Computed values

* Cd2Hg2SSe2Te (C2): rVV10 (remark: doubtful: it includes the strain energy of another functional's geometry) mixing energy relative to Cd4SSe2Te and Hg4SSe2Te in the I-42m structure 3.496 meV per atom